Calculated properties

r2SCAN on r2SCAN+rVV10 geometries predicts that an O atom (bonded to C and Hf, and to Ru of the surface; one of 3 alike) of intact adsorbed Hf(OMe)4 on bare Ru(0001) (coverage 0.99 per nm²) has an O Bader charge (ground state) of -1.19 e, an atoms-in-molecules (AIM) charge on O with the core vacancy present and its charge counted of -0.74 e, a change in adsorbate Bader electron population from the ground state to the core-hole state (overestimates electron transfer) of 0.55 and a spread of the O 1s initial-state shifts across like atoms (highest minus lowest) of 0.30 eV. scalar-relativistic r2SCAN predicts that the carbon–iron neutral-atom pair in isolation (unrestricted formalism, lowest electronic state obtained) has a 2M_S at R = 0.35 Å of 0.00, a 2M_S at R = 0.4 Å of 0.00, a 2M_S at R = 0.45 Å of 2, a 2M_S at R = 0.5 Å of 2, a 2M_S at R = 0.7 Å of 0.00 and a 2M_S at R = 0.8 Å of 0.00. ωB97M-V/SMD//B3LYP-D4 gives the fourth intermediate in the aqueous cleavage of the Zr-O bond of ZrF3-OZr(OH)3 (a cluster model of ZrO2) by H2O2 (keeping its O-O bond) (3 further explicit waters, etchant at 1 mol/L, a path on which the metal first binds the new group; at this point: with the bond whole and a new group other than water on the metal) a Zr(central)–O(leaving) Wiberg index of 0.25, a q_IAO(central Zr) of 1.88 e and an IAO partial charge of the leaving oxygen atom of -0.69 e. r2SCAN+rVV10//rev-vdW-DF2 predicts that the reaction MoH2Cp2* + H* → MoHCp2* + H2* on Si-terminated Mo3Si(110) (remark: the same calculation in rev-vdW-DF2 missed its lab check) has an activation energy Ea (reference: reactants adsorbed separately) of 0.27 eV. HSE06 hybrid DFT gives a Si atom (bonded to 2 O at 1.62 to 1.64 Å, 1 N at 1.72 Å and 1 Si at 2.32 Å; 0.9 Å into the amorphous Si4O5N2 from the interface) in a stack of Si₄O₅N₂-covered Si(001) (remark: one small model of the interface) a q_IAO(Si) in the ground state of 1.29 e. transition-state theory on ωB97M-V//r2SCAN+rVV10 gives the reaction OH* + aniline → NHPh* + H2O on m-HfO₂(1̄11) with surface hydroxyls present as bridging OH (2.3 nm⁻²) and terminal OH (2.3 nm⁻²) (in-plane cell area 1.31 nm², pressure of the gas 10 Pa) (remark: r2SCAN+rVV10 missed its lab check on sticking probabilities; a lower path may exist; an unconfirmed saddle; with estimated vibrations) an Arrhenius activation energy of the reaction from the adsorbed state at 250 °C of 1.36 eV, a log10 of the surface reaction rate constant relative to the adsorbed state, k in s⁻¹, T = 250 °C of 0.7, a log kb (base 10, backward reaction, s⁻¹) at 250 °C of 8.8 and a log10 of the reactive sticking coefficient at 250 °C of -3.0. LAK + Boltzmann transport with a constant relaxation time predicts that Cu₂CaGe₂ (No. 139) (structure optimized with r2SCAN) (remark: the same calculation in r2SCAN missed its lab check on Hall coefficients for a constant mean free path) has a weak-field ordinary Hall coefficient at 295 K with the magnetic field along the a axis of 0.530 ×10⁻¹⁰ m³/C, an ordinary weak-field Hall coefficient at 295 K with the field along the c axis (negative for electron-like carriers) of -0.455 ×10⁻¹⁰ m³/C and a directionally averaged low-field Hall coefficient R0 at T = 295 K of 0.202 ×10⁻¹⁰ m³/C. PBEsol (partly with r2SCAN force constants) + T-matrix and Boltzmann transport predicts that Ti substituting for C (Ti_C) in 4H-silicon carbide (polytype 4H, h site, charge q = +2, relaxed off-site into a configuration resembling Ti_i–V_C, free-carrier scattering omitted, defect density 1e20/cm³, directional average) (remark: the same calculation in r2SCAN missed its lab check on dopants that give free carriers; the defect's scattering is probably a little low; from a small supercell, whose images affect the defect strongly) has a decrease in the lattice contribution to the thermal conductivity at 300 K of 66 % and an added lattice thermal resistivity Δ(1/κL) at 300 K of 4.6 m K/kW. RPBE-D3//r2SCAN+rVV10 gives HfCl₄ on the unhydroxylated, clean rutile SnO₂(110) slab (intact molecule, surface coverage 0.78 nm^-2) (remark: not checked against measurements; partly dissociated, with a bond stretched by over 18%; depends on the slab's thickness; at best metastable, as a reacted form is lower in r2SCAN+rVV10) a ΔE_ads (negative means binding) of -2.39 eV. HSE06 hybrid DFT gives an O vacancy next to C substituting for Si (V_O–C_Si) in low quartz (silica) (charge +1, spin 1/2, about C1 symmetry, nucleus: O with 2 Si at 1.62 Å, 1.62 Å from the atom with the most spin, the lower in isotropic coupling's size of 2 such) (remark: this charge is never the stable one) a smallest-magnitude principal value of the ¹⁷O hyperfine tensor of -79.8 MHz, an oxygen-17 hyperfine interaction tensor eigenvalue with the middle absolute value of -80.8 MHz, a ¹⁷O A-tensor eigenvalue of largest magnitude of -102 MHz and a core spin-polarisation contribution to A_iso(¹⁷O) of 3.91 MHz. CCSD(T)//ωB97X-D3(BJ) gives the gas-phase dissociative ionization e⁻ + TeH(NEtMe) → Te(NEtMe) + H⁺ + 2 e⁻ (remark: not checked against measurements) a thermodynamic threshold (T = 0 K) of 16.13 eV. vdW-DF2 predicts that H₂S adsorbate on the clean (0001) surface of rhenium (intact molecule, surface coverage 0.95 nm^-2) (remark: at best metastable, as a reacted form is lower in r2SCAN+rVV10) has a shortest interfacial S-Re bond, adsorbate S to substrate Re of 2.57 Å. PBE0-D3(BJ) gives the gas-phase reaction Cr(CO)5(OH2) → Cr(CO)4(OH2) + CO (remark: this method missed its lab check; a structure keeps a stray imaginary mode) a bond strength as the dissociation enthalpy at T = 298 K of 145.7 kJ/mol and a reaction entropy at 298 K and 1 bar of 146 J/(mol K). HSE06 ΔSCF on r2SCAN+rVV10 geometries gives fluorinated α-Al2O3(0001), with 5.1 terminal F and 5.1 bridging F per nm² (remark: its lab check passed, but had no case like this) an O 1s core-level binding energy of an interior atom about 6 Å below the surface (relative to vacuum, calibrated against one experimental peak) of 539.51 eV. r2SCAN+rVV10 on rescaled rev-vdW-DF2 geometries gives a ferromagnetic Ni(111) slab with one P-for-Ni substitution 4.0 Å below the surface (remark: the same calculation in rev-vdW-DF2 missed its lab check on pure metals) an incorporation energy of P in place of Ni (P supplied by gaseous PH₃ minus 3/2 H₂, removed atom added to the ferromagnetic Ni crystal) of -1.12 eV. r2SCAN meta-GGA gives an O atom (of a hydroxyl; neighbours Ga at 1.91 Å (which has 5 O), In at 2.16 Å (6 O); H at 0.979 Å; 0.98 Å from the defect) at interstitial H (charge +1; as a hydroxyl; nearest metals Ga at 2.4 Å, Ga at 2.7 Å, In at 2.7 Å, Zn at 2.8 Å and Ga at 2.9 Å) in amorphous In-Ga-Zn oxide (In:Ga:Zn = 2:3:1) (remark: such values missed their lab check; a learned potential made the glass; the sign means little, as η is near 1) a C_Q(¹⁷O) of -5.77 MHz and an electric field gradient asymmetry parameter of 0.88. ωB97M-V//ωB97X-D3(BJ) gives the gas-phase reaction HfI4 + Si(OSiH3)3 → HfI3 + SiI(OSiH3)3 (second reactant: a molecular model of an E′ centre, which is a threefold Si with an unpaired electron; surface modeled: silica) (remark: not checked against measurements; the saddle lies below the separated products; another of the model's groups binds in the highest saddle, which may lie too low; strong spin-orbit coupling is left out) an enthalpy of activation at 298 K (doublet pathway, from separated reactants) of -16.5 kJ/mol. r2SCAN meta-GGA predicts that Mo diffusion via vacancies in niobium (No. 229) (occupying the Nb lattice site, associated with a missing Nb atom) has a Bader charge on Mo at the saddle point of -0.54 e, a local magnetic moment on Mo in the transition state of 0.0 μB, a V_rel (saddle point) of -10.2 Å3 and a nearest molybdenum-niobium distance at the transition state of 2.76 Å. RPBE//rev-vdW-DF2 predicts that the reaction Al(CH3)(Cp)* → Al(Cp)* + CH3* on Al-terminated θ-CuAl2(001) (remark: this method puts whole depositions too far uphill; a bond is so stretched that an adsorbate may be little more than its pieces) has an energy of reaction with all species adsorbed separately of -0.43 eV. DFT (PBEsol) predicts that vanadium substituting for Si in molybdenum disilicide (No. 139) (remark: not checked against measurements) has a ΔEf relative to the most stable V site (Mo-rich limit set by E_f = 0 for a native defect) of 0.00 eV, a ΔEf relative to the most stable V site (Si-rich limit set by E_f = 0 for a native defect) of 6.82 eV and a formation energy above that of the most favorable V site, for chemical potentials at the middle of their allowed range of 2.51 eV. scalar-relativistic LDA predicts that the hafnium–tantalum neutral-atom pair in isolation (lowest state found, impact parameter b = 0, vs. Ecm) (remark: not checked against measurements; lacks spin-orbit coupling, which matters here) has a minimum approach distance at an energy of 1 eV of 1.736 Å, a minimum approach distance at an energy of 3 eV of 1.688 Å, a minimum approach distance at an energy of 10 eV of 1.573 Å, a minimum approach distance at an energy of 30 eV of 1.405 Å and a minimum approach distance at an energy of 100 eV of 1.180 Å. scalar-relativistic LDA gives an isolated pair of neutral Rh and Te atoms (lowest electronic state found, relative to the separate atoms) (remark: not checked against measurements) an interaction energy at a separation of 0.35 Å of 8851.9 eV, an interaction energy at a separation of 0.4 Å of 6106.5 eV, an interaction energy at a separation of 0.45 Å of 4411.0 eV, an interaction energy at a separation of 0.5 Å of 3282.1 eV, an interaction energy at a separation of 0.6 Å of 1866.7 eV and an interaction energy at a separation of 0.7 Å of 1070.6 eV. r2SCAN+rVV10 gives Br-adsorbed NiSi(010) (14.2 atoms/nm² on the bare surface, Pnma setting with b shortest) (cell area 1.13 nm²) (remark: a rebuilt layer, which a real surface needn't reach; the starting surface has a lower form) a ⟨q_Bader⟩ before modification, lifted surface Si bonded to 2 added Br of 0.29 e and a final mean Bader charge on lifted surface Si with 2 bonds to added Br of 1.17 e. LAK on r2SCAN geometries gives an O atom (bonded to 1 In and 2 Ga at 1.81 to 2.08 Å) in amorphous InGaZnO₄ with a low mass density of 5.24 g cm⁻³ (pristine structure from quench run 5) (remark: such values missed their lab check; a learned potential made the glass) a C_Q(¹⁷O) of 5.42 MHz.